Calculated properties

YCu4Ga6 (P-6m2) was studied in r2SCAN+SOC, where its density of states N(E) averaged over approximately EF ± 0.4 eV equals 0.292 states/eV per atom.